Computed values

formula & symmetry & system & theory & remark & result \\
\hline
fluorite-type CoSi2 & Fm-3m & In migration by the vacancy mechanism, path: the lowest for long-range travel, on Co's site, paired with a vacancy of Co & RPBE & not checked against measurements & migration barrier 2.79 eV; migration volume (positive if pressure raises the barrier) 5.9 Å³; slope of the migration barrier with tensile biaxial strain in the (001) plane (minimum over orientations) -87 meV/%; slope of the migration barrier with tensile biaxial strain in the (001) plane (maximum over orientations) 20 meV/%; slope of the migration barrier with tensile strain under uniaxial stress along [100] (minimum over orientations) -56 meV/%; slope of the migration barrier with tensile strain under uniaxial stress along [100] (maximum over orientations) 10 meV/% \\
anatase (O2Ti) & - & Cu_Ti center, charge +1, spin 2, about Cs symmetry, nucleus: Ti with 6 O at 1.84 to 2.28 Å, 3.32 Å from the atom with the most spin & hybrid DFT (HSE06) & a lower, rearranged state exists & net spin on the atom (in its Voronoi cell) -0.037 electrons; net s spin on the atom (in its PAW sphere) -0.003 electrons; net p spin on the atom (in its PAW sphere) -0.005 electrons; net d spin on the atom (in its PAW sphere) -0.035 electrons \\
amorphous InGaZnO4 (cooled at 270 K/ps) & - & O atom (bonded to 1 In, 1 Ga and 2 Zn; 3.42 Å from the defect) at interstitial H (charge +1; as a hydroxyl; nearest metals Zn at 2.6 Å, Zn at 2.6 Å, Zn at 2.7 Å, In at 2.9 Å and Ga at 3.1 Å) & LAK on r2SCAN geometries & such values missed their lab check; a learned potential made the glass & quadrupole coupling C_Q of ¹⁷O -3.22 MHz \\
bare TiN(100) slab & - & reaction butanal → C4H7O* + H* (by C-H scission, on the surface's metal atoms), 1.16 nm² periodic slab model & RPBE//r2SCAN+rVV10 & r2SCAN+rVV10 missed its lab check on barriers & activation barrier (from the adsorbed state) 1.15 eV; transition-state energy (relative to the separated reactants) 1.00 eV \\
transfer of C2H4 from adsorbed Rh(C2H4) to the Rh(211) surface, leaving a Rh adatom & - & - & r2SCAN+rVV10//rev-vdW-DF2 & this method puts whole depositions too far uphill; the slab's lower magnetic state isn't used & reaction energy (each species adsorbed separately) -0.10 eV \\
Ge_3≡Ge• + F near the Al2O3/Ge(001) interface & - & 0.3 Å inside the Ge from interface 1, where its top (001) surface meets Al2O3 & hybrid DFT (HSE06) & one site in one model; the passivant also bonds to other atoms & net spin moment (charge state 0) 0.00 μB; length of the F atom's shortest bond, to Al (charge state 0) 1.919 Å; intrinsic atomic orbital (IAO) charge of the F atom (charge state 0) -0.53 e \\
intermediate of the gas-phase ligand exchange MoHCp(CO)3 + AlH3 → MoH2(CO)3 + AlH2Cp & - & singlet state, after bond formation but before bond cleavage & PW6B95-D3(BJ)//ωB97X-D3(BJ) & not checked against measurements & enthalpy at 298 K relative to the separated reactants -15.2 kJ/mol \\
gaseous Rh(CH2CHCH2)(CO)2 & - & N2 bath gas at 100 Pa, reactant at 10 Pa & unimolecular rate theory on PBE0-D3(BJ) & the same calculation in ωB97M-V missed its lab check on main-group rates & log10 of an upper bound on the total one-step unimolecular decomposition rate in s⁻¹ (100 °C) -9.7; log10 of an upper bound on the total one-step unimolecular decomposition rate in s⁻¹ (200 °C) -3.8; log10 of an upper bound on the total one-step unimolecular decomposition rate in s⁻¹ (300 °C) 0.0; log10 of an upper bound on the total one-step unimolecular decomposition rate in s⁻¹ (400 °C) 2.5; temperature at which an upper bound on the total one-step unimolecular decomposition rate reaches 0.01 s⁻¹ 245 °C \\
amorphous indium gallium oxide with an atomic In:Ga ratio of 2:1 & - & O atom (bonded to 2 In and 1 Ga; 3.05 Å from the defect) at an O vacancy (charge 0; the missing O was bonded to 2 In and 1 Ga; nearest metals In at 1.7 Å, In at 1.7 Å, Ga at 2.6 Å, Ga at 3.1 Å and Ga at 3.3 Å) & HSE06 on r2SCAN geometries & such values missed their lab check; a learned potential made the glass; it may ionize in a larger cell & quadrupole coupling C_Q of ¹⁷O 6.19 MHz \\
niobium–hafnium neutral-atom pair in isolation & - & lowest potential curve found, separated-atom asymptote set to zero & scalar-relativistic LDA & not checked against measurements & interaction energy (0.35 Å apart) 9895.7 eV; interaction energy (0.4 Å apart) 6777.0 eV; interaction energy (0.45 Å apart) 4755.7 eV; interaction energy (0.5 Å apart) 3354.0 eV; interaction energy (0.6 Å apart) 1747.8 eV; interaction energy (0.7 Å apart) 986.5 eV \\
gas-phase ion-pair formation e⁻ + Ru(allyl)I(CO) → RuI(CO)⁻ + allyl⁺ + e⁻ & - & - & ωB97M-V//ωB97X-D3(BJ) & not checked against measurements & thermochemical threshold energy at 0 K 8.59 eV \\
amorphous indium gallium oxide with an atomic In:Ga ratio of 3:1 & - & O atom (neighbours In at 2.11 Å (which has 6 O), In at 2.12 Å (5 O), In at 2.25 Å (5 O), In at 2.26 Å (6 O)), non-defective cell, melt-quench realization 1 & DFT (r2SCAN) & not checked against measurements; a learned potential made the glass & initial-state O 1s binding-energy shift (relative to its element's mean in the defect-free film) 0.35 eV \\
interstitial H near the interface of Al2O3 on As-terminated In0.5Ga0.5As(001) & - & 0.3 Å into the amorphous Al2O3 from interface 2, the lower As-terminated (001) face of In0.5Ga0.5As against Al2O3, bonded to 1 O at charge +1, bonded to 2 Al at charge -1 & hybrid DFT (HSE06) & one site in one model; its depth differs with its charge & net spin moment (charge state -1) 0.00 μB; length of the H atom's shortest bond, to Al (charge state -1) 1.705 Å; intrinsic atomic orbital (IAO) charge of the H atom (charge state -1) -0.26 e \\
NC4H8⁺ (rearranged structure) + AlCl2⁻ ion-pair channel of electron collisions with AlCl2(NC4H8) in the gas phase & - & ligand: pyrrolidino & r2SCAN-D4//ωB97X-D3(BJ) & not checked against measurements & thermochemical threshold energy at 0 K 6.94 eV \\
amorphous WO3 with 4.1 OH per nm² (a model of tungsten's native oxide) & - & reaction O-H* + Ru(EtCp)2 → O-Ru(EtCp)* + EtCpH (Ru(EtCp)2 = bis(ethylcyclopentadienyl)ruthenium) at a full inhibitor layer of acetic acid (bound by AcOH + OH* → C2H3O2* + H2O; 3.4 per nm²), less one molecule per cell,, 1.46 nm² cell & rev-vdW-DF2//r2SCAN+rVV10 & not checked against measurements; one patch of a glass that a learned potential made; the separated products may be too high & reaction energy (from the separated reactants to the separated products) 1.13 eV \\
gas-phase reaction ZnMe(NEtMe) → ZnMe + NEtMe & - & - & a collision-limit estimate on r2SCAN-D4//PBE0-D3(BJ) & not checked against measurements & log10 of an upper bound on the high-pressure rate constant in s⁻¹ (200 °C) -11.7; log10 of an upper bound on the high-pressure rate constant in s⁻¹ (300 °C) -6.4; log10 of an upper bound on the high-pressure rate constant in s⁻¹ (400 °C) -2.7 \\